* In2Zn15Ba2 [R-3m, no. 166]: r2SCAN electrons per atom (filled shells, Ba 5p) 6.0, band centre from the Fermi level (filled shells, Ba 5p) -13.30 eV, electrons per atom (filled shells, Zn 3d) 10, band centre from the Fermi level (filled shells, Zn 3d) -7.62 eV, electrons per atom (filled shells, In 5s) 1.5, band centre from the Fermi level (filled shells, In 5s) -5.98 eV
* In5Au6Ca [C2/m, no. 12]: r2SCAN electrons per atom (filled shells, Au 5d) 9.7, band centre from the Fermi level (filled shells, Au 5d) -4.73 eV, electrons per atom (filled shells, In 5s) 1.4, band centre from the Fermi level (filled shells, In 5s) -5.40 eV, electrons per atom (filled shells, In 5p) 2.1, band centre from the Fermi level (filled shells, In 5p) -3.57 eV
* Ho8CoGa3 [P63mc]: r2SCAN electrons per atom (filled shells, Ho 5d) 2.1, band centre from the Fermi level (filled shells, Ho 5d) -1.71 eV, electrons per atom (filled shells, Co 3d) 7.9, band centre from the Fermi level (filled shells, Co 3d) -1.69 eV, electrons per atom (filled shells, Ga 4s) 1.2, band centre from the Fermi level (filled shells, Ga 4s) -6.48 eV
* Sr2PtScO6 [Fm-3m]: r2SCAN electrons per atom (filled shells, Pt 5d) 7.2, band centre from the Fermi level (filled shells, Pt 5d) -4.74 eV, electrons per atom (filled shells, Sc 3d) 1.3, band centre from the Fermi level (filled shells, Sc 3d) -3.40 eV, electrons per atom (filled shells, O 2p) 5.0, band centre from the Fermi level (filled shells, O 2p) -2.81 eV
* Fe2Ni2SrO7 [I4/mmm, no. 139]: r2SCAN+U electrons per atom (filled shells, Ni 3d) 8.1, band centre from the Fermi level (filled shells, Ni 3d) -3.33 eV, electrons per atom (filled shells, Fe 3d) 5.6, band centre from the Fermi level (filled shells, Fe 3d) -6.06 eV, electrons per atom (filled shells, O 2p) 5.1, band centre from the Fermi level (filled shells, O 2p) -3.21 eV
* C10H12N4O [P2/c, no. 13]: r2SCAN+rVV10 electrons per atom (filled shells, N 2p) 3.4, band centre from the valence band top (filled shells, N 2p) -5.56 eV
* CuZnRuO4 [Imma]: r2SCAN+U electrons per atom (filled shells, O 2p) 5.1, band centre from the valence band top (filled shells, O 2p) -4.71 eV
* HgZn2TeO6 [C2/c]: r2SCAN electrons per atom (filled shells, Te 5p) 1.2, band centre from the valence band top (filled shells, Te 5p) -5.67 eV, electrons per atom (filled shells, O 2p) 5.2, band centre from the valence band top (filled shells, O 2p) -2.94 eV
* Ba3Sb2O7 [I4/mmm, no. 139]: r2SCAN electrons per atom (filled shells, Ba 5p) 5.9, band centre from the Fermi level (filled shells, Ba 5p) -13.80 eV, electrons per atom (filled shells, Sb 5s) 1.2, band centre from the Fermi level (filled shells, Sb 5s) -8.07 eV, electrons per atom (filled shells, Sb 5p) 1.2, band centre from the Fermi level (filled shells, Sb 5p) -6.78 eV
* C3H7ClFN [P21/c, no. 14]: r2SCAN+rVV10 electrons per atom (filled shells, C 2p) 2.7, band centre from the valence band top (filled shells, C 2p) -5.05 eV, electrons per atom (filled shells, H 1s) 0.6, band centre from the valence band top (filled shells, H 1s) -5.62 eV, electrons per atom (filled shells, N 2p) 3.4, band centre from the valence band top (filled shells, N 2p) -6.39 eV
* Ba3Ga4O9 [P-1]: r2SCAN electrons per atom (filled shells, Ba 5p) 5.9, band centre from the valence band top (filled shells, Ba 5p) -10.20 eV, electrons per atom (filled shells, Ga 4s) 0.5, band centre from the valence band top (filled shells, Ga 4s) -4.97 eV, electrons per atom (filled shells, Ga 4p) 0.8, band centre from the valence band top (filled shells, Ga 4p) -2.75 eV
* AmFeSrKO6 [F-43m, no. 216]: r2SCAN+U electrons per atom (filled shells, Am 5f) 5.8, band centre from the valence band top (filled shells, Am 5f) -1.82 eV, electrons per atom (filled shells, O 2p) 4.9, band centre from the valence band top (filled shells, O 2p) -2.49 eV
* C6H5AgN2O2S [P21/c]: r2SCAN+rVV10 electrons per atom (filled shells, Ag 4d) 9.9, band centre from the valence band top (filled shells, Ag 4d) -2.23 eV, electrons per atom (filled shells, C 2p) 2.4, band centre from the valence band top (filled shells, C 2p) -5.62 eV, electrons per atom (filled shells, O 2p) 4.7, band centre from the valence band top (filled shells, O 2p) -3.15 eV
* BiCe2N [P4/nmm, no. 129]: r2SCAN+rVV10 electrons per atom (filled shells, Bi 6p) 3.7, band centre from the Fermi level (filled shells, Bi 6p) -2.09 eV, electrons per atom (filled shells, N 2p) 3.8, band centre from the Fermi level (filled shells, N 2p) -3.20 eV
* K2LiMnCO7P [P21/m, no. 11]: r2SCAN+U electrons per atom (filled shells, K 3p) 6.0, band centre from the valence band top (filled shells, K 3p) -12.38 eV, electrons per atom (filled shells, Mn 3d) 5.2, band centre from the valence band top (filled shells, Mn 3d) -2.09 eV, electrons per atom (filled shells, C 2p) 1.4, band centre from the valence band top (filled shells, C 2p) -6.94 eV
* Zr2V4Zn3N3 [C2/c]: r2SCAN electrons per atom (filled shells, N 2p) 4.1, band centre from the Fermi level (filled shells, N 2p) -6.05 eV